Within DFT-LDA, the Ta₂VN₃ (101̄1) surface in P6̄2m, hexagonal (thickness t = 4.8 Å) is found to have an electron affinity (EA) of 4.28 eV.